DFT results

RbHg2RuBr8 [P-1] / HSE06 / highest Ru on-site moment magnitude within atom-centered spheres 0.78 μ_B
Au$_{2}$In$_{2}$Sn [Cmcm] / HSE06 / calculated energy band gap 0.00 eV
Y5MgCu4 [P4/mmm] / r2SCAN / CIE 1976 lightness 75 / color coordinate a* 0.00 / CIELAB b* 8 / CIELAB chroma C* 8
HfTi$_{2}$Ru [Immm] / r2SCAN / volume per atom 17.0 Å^3/atom
Zr$_{3}$Tc$_{2}$Cu [P4/mmm] / r2SCAN / volume per atom 17.6 Å^3/atom
SrCd$_{2}$F$_{6}$ [P$\bar{3}$1m] / r2SCAN / formation enthalpy -3.00 eV per atom
CsKCeF$_{6}$ [P$\bar{3}$1c] / r2SCAN / volume per atom 24.5 Å^3/atom
Na$_{3}$Cr$_{2}$PaTe$_{6}$ [C2/m] / r2SCAN+rVV10 / Cr 3d orbital occupancy per atom 4.8 / band center ε_3d − E$_{F}$ of occupied Cr states -2.29 eV / Pa 6d orbital occupancy per atom 2.7 / Pa 5f orbital occupancy per atom 1.9 / band center ε_5f − E$_{F}$ of occupied Pa states -1.21 eV / Te 5s orbital occupancy per atom 1.7